Ba3 O9 Sn2 Zr1 in P-3m1, No. 164 was studied in DFT (PBE) (remark: without LO-TO splitting), where its highest optical phonon frequency at Γ equals 737 cm^-1.
Within DFT (PBE), Mn in Fm-3m, No. 225 (remark: doubtful) is found to have a near-Fermi-level density of states (DOS, window half-width ≈ 0.2 eV) of 1.492 states/eV per atom, a ⟨vF⟩ of 3.981 10⁵ m/s, an isotropic shear modulus μ (Hill approximation) of 135.2 GPa, a polycrystalline Young's modulus (Hill) of 350.1 GPa, an elastic tensor component C11 of 404.0 GPa and an elastic tensor component C12 of 224.1 GPa. When Mn (I-43m) is measured, the Young's modulus is 196.13 GPa (298 K). When Mn (α, cubic, I-43m) is measured, the shear modulus is 78 GPa.
Ba2 O6 Pb1 Zr1 in Fm-3m, No. 225 (under biaxial strain of +0.75% in the (111) plane) was studied in DFT (r2SCAN), where its E_strain equals 1.226 meV atom⁻¹ and its average in-plane stress (σxx + σyy)/2 (tensile > 0) equals 1.984 GPa.
Ga7BN8 in Pm was studied in PET-OMAD-S (machine-learned potential), where its bulk modulus K equals 195 GPa.
Zn5S2Se2Te in I-4m2 was studied in DFT (PBEsol), where its elastic tensor component C33 equals 87.77 GPa, its elastic tensor component C44 equals 38.36 GPa, its ν_VRH equals 0.309, its polycrystalline P-wave velocity equals 4.548 km s⁻¹, its aggregate shear-wave velocity VS equals 2.389 km s⁻¹ and its Debye characteristic temperature from elastic data equals 283.5 K.
Within DFT (PBE), Co2 Pd1 in P-3m1, No. 164 is found to have an atomic volume of 13 Å³/atom.
half-Heusler TiNiGe in F-43m was studied in DFT (PBEsol), where its lowest optical-branch frequency at the BZ center (negative for an imaginary mode) equals 245.9 cm^-1, its average ε∞ equals 21.69, its directionally averaged long-wavelength refractive index equals 4.657 and its birefringence (ne − no) equals 0.000.
ordered LiTa0.5Nb0.5O3 in Amm2, No. 38 (under biaxial strain of -1.5% in the (100) plane) was studied in PET-OMat-S (machine-learned potential), where its E_strain equals 2.273 meV atom⁻¹ and its average in-plane stress (σxx + σyy)/2 (tensile > 0) equals -1.749 GPa.